First-principles data

* InSn₅O₃F₃Br₃ (P1), close pair: OFR2 (remark: doubtful: it includes the strain energy of another functional's geometry) E(pair) − E(isolated defects) -0.469 eV
* Ta₅MoIr₆ (Amm2), far pair: SCAN+rVV10 (remark: doubtful: it includes the strain energy of another functional's geometry) E(pair) − E(isolated defects) 0.090 eV